Relaxed structures from a DFT study of the reaction O-H* + SiH3Cl → O-SiH3* + HCl (first ligand exchange) on hydroxylated monoclinic HfO2(-111), with 2.3 terminal OH and 2.3 bridging OH per nm²

They can include metastable forms, forms that only their symmetry keeps from distorting, and reference structures, such as a clean host or a free molecule. Many lattices were held, and may come from another functional. Learned potentials proposed many of the starting structures, and made any amorphous part.

A slab (1 Cl, 15 H, 36 Hf, 78 O and 1 Si atoms), relaxed in r2SCAN+rVV10 with the first 45 atoms held:
131
Lattice="11.8704 0 0 -4.9449 11.0328 0 0 0 27.5" pbc="T T F"
H 5.751 0.775 6.004
H 0.148 4.439 6
H 6.411 8.122 6.001
O 6.536 0.742 6.556
O 0.933 4.409 6.553
O 7.196 8.091 6.554
H 7.313 2.317 6.789
H 1.708 5.995 6.787
H -3.897 9.674 6.787
O 7.827 3.063 7.194
O 2.221 6.74 7.193
O -3.384 10.418 7.194
O 10.59 0.437 7.717
O 4.985 4.115 7.717
O -0.62 7.793 7.717
O 4.18 0.523 7.891
O -1.425 4.201 7.891
O 4.84 7.878 7.891
O 1.743 1.992 8.309
Hf 9.5 2.307 8.263
O 8.008 5.67 8.308
Hf 3.895 5.984 8.263
O 2.403 9.348 8.307
Hf -1.71 9.662 8.263
Hf 6.26 0.164 8.485
O 8.253 0.694 8.528
Hf 3.756 2.563 8.468
Hf 0.655 3.841 8.484
O 2.648 4.372 8.528
Hf -1.849 6.241 8.467
Hf 6.92 7.519 8.484
O -2.957 8.05 8.527
Hf 4.416 9.918 8.467
Hf 0.508 0.409 8.787
Hf 6.774 4.087 8.787
Hf 1.168 7.764 8.787
O 5.817 2.115 9.188
O 0.213 5.793 9.187
O 6.478 9.47 9.187
O -0.555 2.245 9.378
O 5.71 5.923 9.378
O 0.105 9.6 9.378
O 8.502 3.201 9.728
O 2.897 6.879 9.728
O -2.708 10.556 9.728
O 3.701 2.766 10.434
O -1.905 6.445 10.433
O 4.36 10.124 10.436
O 6.614 0.15 10.783
O 1.006 3.828 10.78
O 7.271 7.508 10.783
O 0.207 0.298 10.938
O 6.472 3.976 10.937
O 0.866 7.655 10.936
Hf 5.493 1.979 11.293
Hf -0.114 5.657 11.292
Hf 6.148 9.337 11.297
Hf -0.268 2.279 11.541
Hf 5.997 5.957 11.541
Hf 0.392 9.635 11.544
O 4.226 0.414 11.611
O -1.381 4.092 11.613
O 4.884 7.769 11.614
O 9.625 1.683 11.678
O 4.019 5.363 11.673
O -1.587 9.04 11.675
Hf 8.511 3.495 11.751
Hf 2.905 7.174 11.751
Hf -2.698 10.853 11.751
Hf 8.363 0.116 11.99
Hf 2.755 3.797 11.981
Hf -2.851 7.473 11.981
O 1.769 1.798 12.349
O 8.032 5.476 12.348
O 2.424 9.154 12.352
O 7.238 1.948 12.505
O 1.631 5.628 12.499
O -3.973 9.305 12.507
O 4.549 3.01 12.839
O -1.058 6.689 12.838
O 5.205 10.357 12.849
O -0.275 2.544 13.568
O 5.987 6.215 13.572
O 0.375 9.892 13.576
O 8.794 3.532 13.915
O 3.19 7.204 13.913
O -2.403 10.887 13.915
O 2.425 3.661 14.075
O -3.182 7.336 14.078
O 3.084 11.012 14.088
Hf 1.468 1.69 14.502
Hf 7.729 5.364 14.505
Hf 2.122 9.04 14.506
O 5.592 1.396 14.735
O -0.017 5.077 14.724
O 6.251 8.751 14.745
Hf 7.587 1.931 14.797
Hf 4.49 3.215 14.804
Hf 1.98 5.608 14.791
Hf -1.117 6.892 14.803
Hf -3.624 9.289 14.778
Hf 5.146 10.569 14.827
O 0.244 0.098 14.958
Hf -1.264 3.477 15.025
O 6.504 3.774 15
Hf 4.999 7.148 15.03
O 0.896 7.452 14.998
Hf -0.604 10.829 15.038
O 9.659 1.58 15.392
O 4.052 5.25 15.393
O -1.563 8.928 15.401
O 3.264 1.671 15.563
O -2.345 5.344 15.564
O 3.912 9.006 15.566
O 0.405 2.721 16.084
O 6.676 6.393 16.092
O 1.075 10.072 16.092
H 0.924 3.467 16.495
H 7.195 7.146 16.487
H 1.594 10.823 16.495
O 7.307 1.328 16.724
O 1.689 5.006 16.716
O 7.949 8.686 16.723
H 5.839 10.462 17.106
H -3.108 8.655 17.238
H 8.098 1.293 17.27
H 2.473 4.969 17.273
Cl 1.448 0.375 18.278
Si 6.489 10.62 18.429
H 6.513 9.328 19.134
H 10.628 0.579 19.175

A slab (1 Cl, 15 H, 36 Hf, 78 O and 1 Si atoms), relaxed in r2SCAN+rVV10 with the first 45 atoms held:
131
Lattice="11.8704 0 0 -4.9449 11.0328 0 0 0 27.5" pbc="T T F"
H 5.751 0.775 6.004
H 0.148 4.439 6
H 6.411 8.122 6.001
O 6.536 0.742 6.556
O 0.933 4.409 6.553
O 7.196 8.091 6.554
H 7.313 2.317 6.789
H 1.708 5.995 6.787
H -3.897 9.674 6.787
O 7.827 3.063 7.194
O 2.221 6.74 7.193
O -3.384 10.418 7.194
O 10.59 0.437 7.717
O 4.985 4.115 7.717
O -0.62 7.793 7.717
O 4.18 0.523 7.891
O -1.425 4.201 7.891
O 4.84 7.878 7.891
O 1.743 1.992 8.309
Hf 9.5 2.307 8.263
O 8.008 5.67 8.308
Hf 3.895 5.984 8.263
O 2.403 9.348 8.307
Hf -1.71 9.662 8.263
Hf 6.26 0.164 8.485
O 8.253 0.694 8.528
Hf 3.756 2.563 8.468
Hf 0.655 3.841 8.484
O 2.648 4.372 8.528
Hf -1.849 6.241 8.467
Hf 6.92 7.519 8.484
O -2.957 8.05 8.527
Hf 4.416 9.918 8.467
Hf 0.508 0.409 8.787
Hf 6.774 4.087 8.787
Hf 1.168 7.764 8.787
O 5.817 2.115 9.188
O 0.213 5.793 9.187
O 6.478 9.47 9.187
O -0.555 2.245 9.378
O 5.71 5.923 9.378
O 0.105 9.6 9.378
O 8.502 3.201 9.728
O 2.897 6.879 9.728
O -2.708 10.556 9.728
O 3.701 2.764 10.43
O -1.909 6.442 10.431
O 4.367 10.126 10.439
O 6.612 0.147 10.797
O 1.006 3.83 10.773
O 7.274 7.519 10.792
O 0.209 0.293 10.943
O 6.469 3.974 10.934
O 0.86 7.661 10.942
Hf 5.498 1.979 11.292
Hf -0.111 5.654 11.287
Hf 6.144 9.34 11.293
Hf -0.268 2.28 11.537
Hf 5.994 5.958 11.539
O 4.224 0.414 11.603
O -1.384 4.087 11.598
O 4.884 7.769 11.603
Hf 0.382 9.64 11.597
O 9.63 1.669 11.684
Hf 8.512 3.481 11.75
O 4.024 5.368 11.675
Hf 2.899 7.181 11.749
O -1.601 9.038 11.688
Hf -2.681 10.866 11.749
Hf 8.359 0.111 11.998
Hf 2.757 3.806 11.967
Hf -2.848 7.457 11.975
O 1.771 1.806 12.335
O 8.027 5.459 12.337
O 2.424 9.16 12.349
O 7.236 1.945 12.506
O 1.627 5.637 12.484
O -3.972 9.318 12.54
O 4.55 3.007 12.829
O -1.074 6.668 12.832
O 5.21 10.311 12.872
O -0.276 2.56 13.559
O 6.001 6.25 13.575
O 0.349 9.883 13.63
O 8.804 3.52 13.915
O 3.196 7.194 13.903
O -2.374 10.914 13.936
O 2.425 3.696 14.045
O -3.224 7.31 14.069
O 3.097 11.021 14.088
Hf 1.477 1.717 14.481
Hf 7.743 5.34 14.481
Hf 2.1 9.044 14.492
O -0.016 5.063 14.728
Hf -3.585 9.315 14.67
O 5.583 1.399 14.799
Hf 7.581 1.919 14.819
Hf 4.493 3.237 14.791
Hf 1.975 5.614 14.791
Hf -1.124 6.878 14.795
Hf 5.151 10.569 14.843
O 0.25 0.114 14.935
O 6.324 8.75 14.925
Hf -1.259 3.467 15.03
O 6.508 3.773 14.968
Hf 4.989 7.149 15.03
O 0.888 7.438 14.991
Hf -0.62 10.869 15.229
O -1.636 8.851 15.325
O 9.677 1.565 15.401
O 4.058 5.274 15.407
O 3.245 1.758 15.511
O 3.929 8.99 15.533
O -2.356 5.336 15.572
O 0.419 2.721 16.081
O 6.659 6.308 16.116
O 1.186 10.057 16.061
H 0.94 3.475 16.481
H 1.657 10.765 16.562
O 1.698 4.992 16.71
H 7.191 6.885 16.675
O 7.348 1.384 16.758
O -3.734 9.409 16.934
H -2.793 9.615 17.237
H 5.723 10.233 17.153
H 8.142 1.373 17.3
H 2.485 4.943 17.26
Cl -1.256 10.774 17.689
H 0.549 0.745 17.842
Si 7.06 10.371 17.802
H 6.922 9.778 19.149

A slab (14 H, 36 Hf, 78 O and 1 Si atoms), relaxed in r2SCAN+rVV10 with the first 45 atoms held:
129
Lattice="11.8704 0 0 -4.9449 11.0328 0 0 0 27.5" pbc="T T F"
H 5.751 0.775 6.004
H 0.148 4.439 6
H 6.411 8.122 6.001
O 6.536 0.742 6.556
O 0.933 4.409 6.553
O 7.196 8.091 6.554
H 7.313 2.317 6.789
H 1.708 5.995 6.787
H -3.897 9.674 6.787
O 7.827 3.063 7.194
O 2.221 6.74 7.193
O -3.384 10.418 7.194
O 10.59 0.437 7.717
O 4.985 4.115 7.717
O -0.62 7.793 7.717
O 4.18 0.523 7.891
O -1.425 4.201 7.891
O 4.84 7.878 7.891
O 1.743 1.992 8.309
Hf 9.5 2.307 8.263
O 8.008 5.67 8.308
Hf 3.895 5.984 8.263
O 2.403 9.348 8.307
Hf -1.71 9.662 8.263
Hf 6.26 0.164 8.485
O 8.253 0.694 8.528
Hf 3.756 2.563 8.468
Hf 0.655 3.841 8.484
O 2.648 4.372 8.528
Hf -1.849 6.241 8.467
Hf 6.92 7.519 8.484
O -2.957 8.05 8.527
Hf 4.416 9.918 8.467
Hf 0.508 0.409 8.787
Hf 6.774 4.087 8.787
Hf 1.168 7.764 8.787
O 5.817 2.115 9.188
O 0.213 5.793 9.187
O 6.478 9.47 9.187
O -0.555 2.245 9.378
O 5.71 5.923 9.378
O 0.105 9.6 9.378
O 8.502 3.201 9.728
O 2.897 6.879 9.728
O -2.708 10.556 9.728
O 3.703 2.77 10.434
O -1.905 6.454 10.436
O 4.361 10.124 10.437
O 6.616 0.15 10.786
O 1.007 3.831 10.779
O 7.272 7.508 10.79
O 0.206 0.298 10.94
O 6.474 3.976 10.94
O 0.864 7.654 10.938
Hf 5.495 1.978 11.295
Hf -0.116 5.658 11.292
Hf 6.146 9.339 11.303
Hf -0.268 2.282 11.54
Hf 5.998 5.957 11.543
Hf 0.392 9.637 11.543
O 4.224 0.415 11.605
O -1.384 4.092 11.6
O 4.885 7.765 11.618
O 9.628 1.681 11.685
O 4.021 5.362 11.675
O -1.587 9.04 11.683
Hf -2.698 10.854 11.748
Hf 8.512 3.491 11.75
Hf 2.903 7.172 11.751
Hf 8.366 0.111 11.997
Hf 2.756 3.799 11.979
Hf -2.852 7.474 11.992
O 1.771 1.803 12.341
O 8.038 5.474 12.351
O 2.425 9.15 12.353
O 7.239 1.946 12.51
O 1.628 5.627 12.5
O -3.971 9.308 12.512
O 4.55 3.008 12.842
O -1.068 6.678 12.847
O 5.197 10.339 12.858
O -0.268 2.575 13.563
O 5.994 6.209 13.578
O 0.385 9.908 13.572
O 8.801 3.533 13.915
O 3.192 7.196 13.909
O -2.399 10.898 13.911
O 2.432 3.666 14.077
O -3.199 7.334 14.104
O 3.086 11.009 14.096
Hf 1.473 1.702 14.489
Hf 7.741 5.352 14.495
Hf 2.12 9.037 14.505
O 5.593 1.397 14.742
O -0.01 5.075 14.75
Hf 7.59 1.929 14.798
Hf 4.494 3.215 14.807
Hf 1.983 5.607 14.8
Hf -1.117 6.89 14.812
O 6.263 8.745 14.771
Hf -3.601 9.314 14.773
Hf 5.143 10.567 14.848
O 0.232 0.122 14.896
Hf -1.259 3.474 15.036
O 6.508 3.773 15.003
Hf 4.993 7.153 15.019
O 0.899 7.45 14.996
Hf -0.599 10.829 15.041
O -1.551 8.911 15.344
O 9.66 1.583 15.391
O 4.06 5.254 15.4
O 3.263 1.668 15.566
O -2.348 5.336 15.574
O 3.905 8.987 15.559
O 0.418 2.708 16.088
O 6.672 6.371 16.113
O 1.074 10.069 16.093
H 0.937 3.455 16.496
H 1.594 10.821 16.494
H 7.199 7.029 16.592
O 7.31 1.318 16.722
O 1.707 5.003 16.724
O -3.862 9.217 16.788
H 5.695 10.373 17.062
H 8.101 1.27 17.267
H 2.498 4.972 17.27
Si 6.995 10.007 17.761
H 0.604 0.26 18.262
H 6.551 9.148 18.886
